Calculated properties

According to PBEsol on HSE06 geometries, a V_Ge center in tetragonal GeO2 (charge 0, spin 1, about Cs symmetry, nucleus: Ge with 6 O at 1.78 to 2.13 Å, 2.83 Å from the atom with the most spin) (remark: a lower, rearranged state exists; the state is in doubt; the ground state is unsure; the sign means little, as η is near 1) has a quadrupole coupling eQVzz/h of ⁷³Ge of 17.1 MHz.

At the HSE06 level, a Ge_Si center in sinoite (Si2N2O) (charge -1, spin 1/2, about C1 symmetry, nucleus: Ge with 1 O at 1.89 Å and 3 N at 1.89 to 1.95 Å, part of the defect and with the most spin) (remark: this charge is never the stable one) shows a quadrupole coupling eQVzz/h of ⁷³Ge of 29.0 MHz, a field-gradient asymmetry η of 0.76, a net spin on the atom (in its Voronoi cell) of 0.431 electrons, a net s spin on the atom (in its PAW sphere) of 0.206 electrons, a net p spin on the atom (in its PAW sphere) of 0.086 electrons and a net d spin on the atom (in its PAW sphere) of 0.013 electrons.

At the DD-PBE0 on HSE06 geometries level, Ge on Hf's site in HfZrO4 (Pc) (polar orthorhombic phase, Hf and Zr in alternate (001) planes, charge +1, spin 1/2, about C1 symmetry, nucleus: Ge with 6 O at 1.89 to 1.98 Å, part of the defect, 1.89 Å from the atom with the most spin) shows a quadrupole coupling eQVzz/h of ⁷³Ge of -15.6 MHz and a net spin on the atom (in its Voronoi cell) of -0.012 electrons.

At the PBEsol on HSE06 geometries level, the (Ge_In + N_O) complex in bixbyite In2O3 (Ia-3, cubic) (charge +1, spin 1/2, on the In site with 6 O at a mean 2.18 Å, about C1 symmetry, nucleus: Ge with 5 O at 1.93 to 1.99 Å and 1 N at 1.96 Å, part of the defect, 1.96 Å from the atom with the most spin) (remark: this charge is never the stable one) shows a quadrupole coupling eQVzz/h of ⁷³Ge of 29.5 MHz and a net spin on the atom (in its Voronoi cell) of -0.007 electrons.

At the DD-PBE0 on HSE06 geometries level, a Ge_N center in hexagonal GaN (charge +1, spin 1, about C3v symmetry, nucleus: Ge with 4 Ga at 2.26 to 2.35 Å, part of the defect and with the most spin) shows a quadrupole coupling eQVzz/h of ⁷³Ge of 125 MHz and a net spin on the atom (in its Voronoi cell) of 0.798 electrons.

At the DD-PBE0 on HSE06 geometries level, Ge on Si's site next to O on N's site in beta-Si3N4 (P63/m) (charge 0, spin 1/2, on the N site with 3 Si at a mean 1.73 Å, about Cs symmetry, nucleus: Ge with 3 N at 1.84 to 1.86 Å, part of the defect and with the most spin) (remark: this charge is never the stable one) shows a quadrupole coupling eQVzz/h of ⁷³Ge of 6.47 MHz and a net spin on the atom (in its Voronoi cell) of 0.527 electrons.

According to HSE06, Ge on Ti's site in anatase TiO2 (I41/amd) (charge +1, spin 1/2, about Cs symmetry, nucleus: Ge with 6 O at 1.83 to 1.97 Å, part of the defect, 1.97 Å from the atom with the most spin) has a quadrupole coupling eQVzz/h of ⁷³Ge of 14.5 MHz, a field-gradient asymmetry η of 0.88, a net spin on the atom (in its Voronoi cell) of -0.008 electrons, a net s spin on the atom (in its PAW sphere) of -0.003 electrons, a net p spin on the atom (in its PAW sphere) of -0.007 electrons and a net d spin on the atom (in its PAW sphere) of -0.002 electrons.

At the HSE06 level, Ge on Si's site next to interstitial O in α-quartz SiO2 (P3221) (charge +1, spin 1/2, about C1 symmetry, nucleus: Ge with 4 O at 1.69 to 1.93 Å, part of the defect, 1.93 Å from the atom with the most spin) shows a quadrupole coupling eQVzz/h of ⁷³Ge of -91.6 MHz, a field-gradient asymmetry η of 0.18, a net spin on the atom (in its Voronoi cell) of -0.002 electrons, a net s spin on the atom (in its PAW sphere) of -0.001 electrons and a net p spin on the atom (in its PAW sphere) of -0.003 electrons.